Computed values

| formula | case | functional | remark | E_TS relative to the gas-phase reactant [eV] |
|---|---|---|---|---|
| SiH3N(CH3)2* → N(CH3)2* + SiH3* over CoSi(100) terminated by Co and Si, CO precoverage 3.4 nm⁻² | periodic surface cell of 1.17 square nanometres | rev-vdW-DF2 | this method missed its lab check on clean surfaces' barriers; only an estimate, as no saddle converged | -1.03 |
| cleavage of adsorbed N2H4 into 2 surface-bound NH2 fragments on the (211) surface of iridium already carrying 1.6 acetylacetonate groups per square nanometer | 1.82 nm² cell, acac: acetylacetonate | optB88-vdW//rev-vdW-DF2 | the same calculation in rev-vdW-DF2 missed its lab check on clean surfaces' barriers; the layer has a lower arrangement that the search missed; the layer rearranges into a higher form than its reference, and a lower one may exist; the search may have missed a lower arrangement of the layer; any barrier to entering the layer is left out | -1.86 |